Computed values

Within HSE, Al on Si's site next to a vacancy of C in 3C-SiC [F-43m] is found to have a net spin moment at charge +1 of 0 μ_B and a net spin moment at charge 0 of 1 μ_B.

F on O's site next to Lu on Hf's site in monoclinic HfO2 [P21/c] was studied in HSE, where its net spin moment at charge +1 equals 1 μ_B, its net spin moment at charge 0 equals 0 μ_B and its net spin moment at charge -1 equals 1 μ_B.

An indium-for-gallium substitution neighboring a fluorine-for-nitrogen substitution in GaN was studied in HSE, where its net spin moment at charge +2 equals 0 μ_B and its net spin moment at charge 0 equals 0 μ_B.

A gallium-for-hafnium substitution neighboring an aluminum-for-zirconium substitution in ordered Hf<sub>0.5</sub>Zr<sub>0.5</sub>O<sub>2</sub> [Pc, monoclinic] (alloy in an ordered configuration) was studied in HSE (remark: some electrons of Al_Zr–Ga_Hf(-4) may be the host's own; the host may rearrange around Al_Zr–Ga_Hf(-4)), where its net spin moment at charge -4 equals 0 μ_B.

B on Si's site next to interstitial Na in alpha-quartz SiO2 [P3221] was studied in HSE (remark: the host may rearrange around B_Si–Na_i(-2); some electrons of B_Si–Na_i(-2) may be the host's own), where its net spin moment at charge -2 equals 0 μ_B.

Within HSE, a titanium-for-indium substitution neighboring a carbon-for-oxygen substitution in cubic In<sub>2</sub>O<sub>3</sub> is found to have a net spin moment at charge +2 of 1 μ_B and a net spin moment at charge +1 of 0 μ_B.

Substitutional gallium neighboring substitutional boron in Si was studied in HSE, where its net spin moment at charge -1 equals 1 μ_B and its net spin moment at charge -2 equals 0 μ_B.

N on O's site next to Zr on Al's site in α-Al2O3 [R-3c] was studied in HSE (remark: N_O–Zr_Al(+4) may not be converged; the host may rearrange around N_O–Zr_Al(+4)), where its net spin moment at charge +4 equals 0 μ_B.

Within HSE, interstitial fluorine neighboring a silicon vacancy in zinc-blende Si<sub>0.5</sub>Ge<sub>0.5</sub> [F-43m, cubic] (alloy in an ordered configuration) (remark: v_Si–F_i(+1) can rearrange into a lower defect) is found to have a net spin moment at charge +1 of 0 μ_B.

An indium-for-gallium substitution neighboring a carbon-for-oxygen substitution in β-Ga<sub>2</sub>O<sub>3</sub> was studied in HSE (remark: C_O–In_Ga(+4) may not be converged), where its net spin moment at charge +4 equals 0 μ_B.

Within HSE, a germanium-for-zirconium substitution neighboring a carbon-for-oxygen substitution in monoclinic ZrO<sub>2</sub> (remark: some electrons of C_O–Ge_Zr(-4) may be the host's own) is found to have a net spin moment at charge -4 of 0 μ_B.

Within HSE, an yttrium-for-calcium substitution neighboring a sodium-for-calcium substitution in CaF<sub>2</sub> [Fm-3m, cubic] is found to have a net spin moment at charge +1 of 1 μ_B and a net spin moment at charge 0 of 0 μ_B.

An indium vacancy neighboring a zinc-on-gallium antisite in InGaZnO<sub>4</sub> [P2/m, monoclinic] (alloy in an ordered configuration) was studied in HSE (remark: Zn_Ga–v_In can rearrange into a lower defect), where its net spin moment at charge -3 equals 1 μ_B.

Within HSE, Al on C's site next to As on C's site in C [Fd-3m] is found to have a net spin moment at charge +2 of 0 μ_B, a net spin moment at charge +1 of 1 μ_B and a net spin moment at charge 0 of 0 μ_B.

Within HSE, interstitial hydrogen in ZnO is found to have a net spin moment at charge +1 of 0 μ_B.